Simulation summary

Within r2SCAN+rVV10, a Cl atom (bonded to 3 Ru of the surface; one of 2 alike) of reacted InCl3 (split into ClIn (on Ru) and 2 × Cl (on Ru)) on clean Ru(0001) (θ = 0.99 nm⁻²) (remark: other products may be lower) is found to have a shortest Cl(adsorbate)–Ru(surface) bond length of 2.46 Å, a d$_{max}$(Cl–Ru) to the surface of 2.48 Å and a vertical offset Δz from the highest non-H atom of the pre-adsorption surface of 1.9 Å.